Computed values

r2SCAN+rVV10 run on pseudomorphic Os on Ir(110), 3 monolayers finished: work function (WF) = 4.67 eV, minimum interatomic distance between the first monolayer and substrate Ir = 2.69 Å, Bader atomic charge averaged over the first layer = 0.19 e, absolute Hirshfeld spin moment per atom of the top layer = 0.00 Bohr magnetons, d-band center of the topmost atomic layer (EF = 0) = -1.76 eV
r2SCAN on r2SCAN+rVV10 geometries run on a-Si3N4 with 4.3 NH2/nm² and 4.3 NH/nm², surface Si atom (bonded to 3 N, and to C of the adsorbate; 1.3 Å below the adsorbate-free surface's top heavy atom) beside reacted InMe3 (split into C2H6In (on N) and CH3 (on Si)), adsorption density 0.86 nm⁻² (remark: one small patch, and a learned potential made the glass; the surface is metastable, as it has a lower form; other products may be lower) finished: Bader effective charge of silicon in the ground state = 3.01 e, Bader charge on Si in the core-hole state, including the charge of the hole = 2.72 e
rev-vdW-DF2 run on fragmentation Ta(HI)NI3(a) → TaNI3(a) + HI(a) on (10-11)-oriented ε-TaN with nitrogen termination (remark: this method missed its lab check; the path may rise further; only an estimate, as no saddle converged) finished: forward activation barrier from the adsorbed reactant = 0.00 eV
rev-vdW-DF2 run on splitting of surface-bound PO into adsorbed oxygen and phosphorus atoms on Al-terminated RuAl(100) (remark: not checked against measurements) finished: reaction energy with each species adsorbed separately = -0.82 eV
PBEsol run on Σ5 (310)[001] symmetric tilt GB in CsCl-type NiAl with Mg on Al sites, 1.29 solutes per nm² of boundary (remark: not checked against measurements) finished: segregation energy from the same sort of site in bulk NiAl (negative if bound) at the most stable site = -0.36 eV
LAK with a full core hole on r2SCAN geometries run on amorphous In-Ga oxide (In:Ga = 3:1), O atom (neighbours Ga at 1.84 Å (which has 4 O), Ga at 1.87 Å (5 O), In at 2.22 Å (6 O)), defect-free, quenched sample 4, 1 eV broadening, energy scale calibrated to ZnO's measured peak (remark: such values missed their lab check; a learned potential made the glass) finished: O K-edge absorption onset at a cross section of 0.25 Mb = 532.08 eV, O K-edge XAS intensity-weighted average energy (IWAE, 528–548 eV) = 538.65 eV, O K-edge XAS peak position (1st of 3 peaks) = 534.1 eV, O K-edge absorption peak energy (2nd of 3 peaks) = 536.8 eV, oxygen K-edge NEXAFS peak position (3rd peak out of 3) = 540.9 eV
r2SCAN+rVV10 run on atomic N adsorbed on bare Ni(111), coverage 1.20 per nm² finished: surface distortion energy = 0.14 eV, adsorbate-surface interaction energy E_int at the adsorbed geometry = -5.15 eV, adsorption energy contribution from nonlocal vdW correlation = -0.11 eV, adsorption ΔZPE = 0.10 eV, highest-frequency harmonic mode of the adsorbate = 631 cm-1
HSE06 run on baddeleyite (zirconia), O_i center, charge -1, spin 1/2, about C1 symmetry, nucleus: Zr with 8 O at 2.07 to 2.36 Å, 2.21 Å from the atom with the most spin (remark: this charge is never the stable one) finished: ⁹¹Zr quadrupole coupling constant CQ = 16.5 MHz, asymmetry of the EFG tensor = 0.25, Voronoi spin population of the atom = -0.015 electrons, local s-channel spin population (PAW-sphere projection) = -0.003 electrons, p-orbital spin population in the atom's PAW sphere = -0.001 electrons, integrated d spin density inside the atomic PAW sphere = -0.010 electrons